1. FeZn2Al6 (space group No. 157): HSEsol average DOS within approximately ±0.4 eV of the Fermi level 0.298 states/eV per atom
2. Co2Ni3 (101) (space group No. 139), 9.7 Å film: r²SCAN+rVV10 magnetic moment per atom 1.21 Bohr magnetons per atom
3. Ti2Ga (space group I4/mmm), neutral Ga-on-Ti antisite, 27-atom cell: HSE06 average DOS within approximately ±0.4 eV of the Fermi level 0.409 states/eV per atom
4. Zn4SSe2Te (space group No. 38): GGA-PBEsol density ρ 5.256 g/cm³, mean nearest-neighbour (NN) spacing 2.404 Å, a-axis length 4.016 Å, lattice parameter b 8.032 Å, lattice parameter c 11.34 Å, average distance from Zn to its 4 nearest neighbors 2.461 Å